r2SCAN+rVV10 gives PbEu2I6 [R-3m] a ⟨q_Bader⟩(Pb) of 1.01 e, a ⟨q_Bader⟩(Eu) of 1.46 e and a ⟨q_Bader⟩(I) of -0.65 e.